Calculated properties

InAl4P4Sb (space group R3m), neutral P vacancy (site 1 of 4), 40-atom cell, from the pure elements | HSE06 (remark: doubtful: it includes the strain energy of another functional's geometry) | formation enthalpy: 2.8 eV
(0 1 0)-oriented orthorhombic V₄NiGa surface (space group Cmmm, no. 65), 18.6 Å thick layer | PBEsol | surface energy σ: 3.5 J m⁻²
PdCo2NiGe2 (space group P3m1), Pt substituting for Ni, 1 in 6 | BLYP | N(E) within ~0.4 eV of E_F: 0.786 states/eV per atom | spin polarization ratio near the Fermi energy: -5.48 % | maximum local spin moment: 0.219 μ_B
rhombohedral W₆Ni₇ (space group R3̄m, no. 166) | EAM (force field) | elastic stiffness constant C44: 70.92 GPa | Poisson's ratio (Voigt–Reuss–Hill average): 0.314 | polycrystalline longitudinal sound velocity: 4.790 km/s | shear sound speed (polycrystalline): 2.495 km/s | elastic Debye temperature θ_D: 350.5 K
cubic NbMo (space group Pm3̄m, no. 221) | r2SCAN | heat of formation: -0.1 eV/atom
hexagonal PbBrI (space group P6̄2m, no. 189) | PBEsol | heat of formation: -0.9 eV/atom
monoclinic CaTiF₅ (space group C2/c, no. 15), Pb substitutional on Ti, x_Pb = 16.7% | HSE06 (remark: doubtful) | theoretical widest DOS gap near the Fermi level E_F: 1.952 eV
orthorhombic ScNi₂Pt₂Zn (space group Imm2, no. 44) | r2SCAN | N(E) within ~0.4 eV of E_F: 0.586 states/eV per atom
tetragonal Ti₂NbSi₂ (space group P4/mbm, no. 127) | PBEsol | reflectance at 589 nm: 51.30 % | RI at 589 nm: 3.636 | k (589 nm): 2.894 | RI at 193 nm: 1.842 | k (193 nm): 2.574
orthorhombic LaIr₂Al₃ (space group Cmcm, no. 63), neutral antisite Ir on the Al sublattice (5-fold site), calculated in a cell of 24 atoms | PBEsol | N(E) within ~0.4 eV of E_F: 0.513 states/eV per atom
orthorhombic PtOF₂ (space group Pca2₁, no. 29) | HSE06+D3 | theoretical E_g (direct): 2.426 eV
monoclinic Au₆Cu₅In (space group P2/m, no. 10) | PET-OMat-S (machine-learned potential) (remark: without LO-TO splitting) | highest Γ-point phonon frequency: 185 1/cm
(1 0 0)-oriented tetragonal CaGa₂SiN₄ surface (space group I4̄2m, no. 121), 4.9 Å thick layer | HSE06 | theoretical electronic band gap: 1.2 eV
trigonal Rh₂Al₃ (space group P3̄m1, no. 164) | HSE12 | N(E) within ~0.4 eV of E_F: 0.395 states/eV per atom
monoclinic CuCdAlS₃ (space group Cm, no. 8) | PBEsol | lowest Γ-point phonon frequency excluding acoustic modes (imaginary reported as negative): 58.77 1/cm
Ti5In (space group P-62m) | r2SCAN | N(E) within ~0.2 eV of E_F: 0.820 states/eV per atom
hcp Co (space group P6₃/mmc, no. 194), substitutional Be, substituted fraction x = 1/36 | PBEsol (remark: doubtful) | net magnetic moment of the simulation cell (spin only): 54.64 μ_B
(0 1 0)-oriented monoclinic PtSeTe surface (space group P2₁/m, no. 11), 3.9 Å thick layer | mBEEF (remark: doubtful: it includes the strain energy of another functional's geometry) | surface energy σ: 0.6 J m⁻²
Bi₂Sb₂S₃Te₃, neutral S vacancy (next to 1 Bi and 2 Sb) in a sheet, calculated in a cell of 20 atoms | HISS | conduction band minimum below the vacuum level: 4.5 eV
orthorhombic HfPdSi (space group Pnma, no. 62), Nb substitutional on Hf, substituted fraction x = 1/8 | PET-OMat-S+D3(BJ) (machine-learned potential) | substitution energy E_sub: 0.7 eV
monoclinic YScHf₂P₄ (space group P2/m, no. 10), Sb substitutional on P (next to 3 Hf, 1 Sc and 2 Y), substituted fraction x = 1/16 | PBEsol | substitution energy E_sub: 2.1 eV
(1 0 0)-oriented tetragonal Ti₂NbZn surface (space group I4/mmm, no. 139), 3.9 Å thick layer | r2SCAN | WF: 3.9 eV
Pt4Au5 (space group I4/mmm) | PBEsol | N(E) within ~0.4 eV of E_F: 0.795 states/eV per atom
monoclinic SrCaMg₂Hg₄Al₄ (space group C2/m, no. 12) | MS0 (remark: doubtful: it includes the strain energy of another functional's geometry) | heat of formation: -0.4 eV/atom
trigonal Co₃CuSn₆ (space group P3m1, no. 156) | PBEsol | N(E) within ~0.4 eV of E_F: 0.601 states/eV per atom | formation energy referenced to the P63/mmc phases of Cu₂Sn₃ and Co₂Sn₃: -18.26 meV atom⁻¹
Y6VO12 (space group R-3), neutral Y vacancy, 38-atom cell | PBEsol | N(E) within ~0.4 eV of E_F: 0.394 states/eV per atom | spin polarization ratio near the Fermi energy: -37.09 % | net magnetic moment of the simulation cell (spin only): 4.999 μ_B | maximum local spin moment: 0.600 μ_B
rhombohedral BiFeO₃ (space group R3̄, no. 148), Zn substitutional on Bi, substituted fraction x = 1/8 | vdW-DF-cx | net magnetic moment of the simulation cell (spin only): 1 μ_B | maximum local spin moment: 3.823 μ_B
trigonal MgZn₂S₂Te (space group P3m1, no. 156), neutral Mg vacancy, calculated in a cell of 54 atoms | r2SCAN (remark: doubtful: the moment doesn't fit the electron count, so bands are partly filled on this k-mesh) | theoretical widest DOS gap near the Fermi level E_F: 1.226 eV | theoretical energy gap between occupied and unoccupied states: 0.000 eV
tetragonal ordered Hf₀.₅Ti₀.₅C (space group P4/nmm, no. 129), neutral Hf vacancy, calculated in a cell of 32 atoms | PBEsol | N(E) within ~0.4 eV of E_F: 0.240 states/eV per atom
tetragonal SnTe₃ (space group P4/mmm, no. 123), In substitutional on Sn, substituted fraction x = 1/8 | SOGGA11 (remark: doubtful: it includes the strain energy of another functional's geometry) | substitution energy E_sub: 0.0 eV
tetragonal Sr₂Zn₄InAl₃ (space group P4̄m2, no. 115), neutral Zn vacancy (site 2 of 3), calculated in a cell of 30 atoms | HISS | N(E) within ~0.4 eV of E_F: 0.335 states/eV per atom
cubic AgCu₄Sn (space group F4̄3m, no. 216), Pb substitutional on Sn, substituted fraction x = 1/4 | SevenNet-0 (machine-learned potential) | substitution energy E_sub: 0.5 eV